First-principles data

Hf$_3$GeO$_8$ [P1] by r2SCAN meta-GGA → volume 11.1 Å³ per atom
SrGaAsO [R3m] by r2SCAN meta-GGA → volume 21.0 Å³ per atom